Relaxed structures from a DFT study of a free-standing (001) film of 12 cation layers cut from polar orthorhombic (Pca21) ZrO2; polar axis c, with 2 H2O taken up on each face and 1 × (H⁺ taken off on the positive face and H⁺ added on the negative face) per 27 Å² cell

They can include metastable forms, forms that only their symmetry keeps from distorting, and reference structures, such as a clean host or a free molecule. Many lattices were held, and may come from another functional. Learned potentials proposed many of the starting structures, and made any amorphous part.

A film (8 H, 52 O and 24 Zr atoms), relaxed in r2SCAN+rVV10:
84
Lattice="5.0622 0 0 0 5.2732 0 0 0 46.7" pbc="T T F"
H 2.664 3.911 7.005
O 2.186 1.418 7.945
O 2.906 4.08 7.92
H 1.462 2.084 7.962
H 4.039 5.245 8.163
O 4.635 0.628 8.609
O 0.409 3.308 8.757
Zr 3.712 2.454 9.195
Zr 1.396 5.045 9.212
O 2.779 3.888 10.435
O 2.345 1.231 10.482
O 4.676 1.964 11.116
O 0.436 4.63 11.16
Zr 1.359 2.799 11.725
Zr 3.73 0.172 11.758
O 2.328 1.397 13.018
O 2.745 4.024 13.002
O 4.679 0.674 13.645
O 0.385 3.305 13.623
Zr 3.709 2.471 14.276
Zr 1.359 5.099 14.266
O 2.325 1.232 15.555
O 2.732 3.872 15.55
O 4.683 1.954 16.163
O 0.372 4.585 16.151
Zr 3.709 0.165 16.809
Zr 1.353 2.8 16.81
O 2.328 1.401 18.096
O 2.732 4.038 18.092
O 4.69 0.684 18.692
O 0.371 3.321 18.691
Zr 3.707 2.47 19.349
Zr 1.354 5.107 19.349
O 2.329 1.232 20.635
O 2.732 3.869 20.634
O 4.691 1.948 21.229
O 0.37 4.584 21.23
Zr 3.708 0.164 21.889
Zr 1.353 2.8 21.889
O 2.329 1.403 23.175
O 2.731 4.039 23.175
O 4.691 0.688 23.769
O 0.369 3.323 23.768
Zr 3.706 2.472 24.429
Zr 1.352 5.107 24.429
O 2.328 1.232 25.716
O 2.73 3.869 25.716
O 4.69 1.948 26.307
O 0.367 4.584 26.308
Zr 3.706 0.164 26.969
Zr 1.352 2.8 26.969
O 2.328 1.404 28.258
O 2.729 4.041 28.258
O 4.691 0.688 28.846
O 0.366 3.324 28.845
Zr 3.707 2.471 29.51
Zr 1.349 5.107 29.51
O 2.326 1.228 30.802
O 2.728 3.865 30.801
O 4.692 1.942 31.38
O 0.361 4.578 31.38
Zr 3.703 0.161 32.049
Zr 1.352 2.797 32.048
O 2.333 1.411 33.356
O 2.719 4.049 33.353
O 4.698 0.692 33.902
O 0.355 3.327 33.898
Zr 3.723 2.472 34.594
Zr 1.329 5.106 34.598
O 2.294 1.227 35.914
O 2.741 3.856 35.902
O 4.738 1.882 36.416
O 0.288 4.498 36.405
Zr 3.698 0.183 37.138
Zr 1.367 2.808 37.1
O 2.658 1.728 38.435
O 2.321 4.364 38.368
H 3.303 2.324 38.845
H 1.709 4.976 38.806
O 4.886 0.128 38.962
O 0.09 2.958 39.044
H 5.03 4.004 39.165
H 4.355 0.507 39.668
H 0.724 2.634 39.695
